Computed values

α-cristobalite SiO2(101) with 4.9 Si-CH3 per nm², etch step (*O)3Si(CH3) + HF(g) + NH3(g) → (*O)3SiF + CH4(g) + NH3(g) (HF replacing CH3, with NH3 as the proton's relay), 1.63 nm² cell by transition-state theory on RPBE//r2SCAN+rVV10 (remark: r2SCAN+rVV10 missed its lab check on barriers) => log10 k (k in s⁻¹, reaction from the adsorbed state, 25 °C) -16.8
β-Si3N4(0001) with 6.0 surface NH2 and 6.0 surface NH species per square nanometre, reaction Co(CO)3(NO) → Co(CO)2(NO)* + CO (neutral ligand's displacement), periodic surface cell, 1.50 nm² by transition-state theory on r2SCAN+rVV10 (remark: not checked against measurements; a higher saddle may lie on the way) => log10 of the surface reaction rate constant in s⁻¹, starting from the adsorbed state, at 300 °C 3.2, log10 of the surface reaction rate constant in s⁻¹, starting from the adsorbed state, at 400 °C 4.6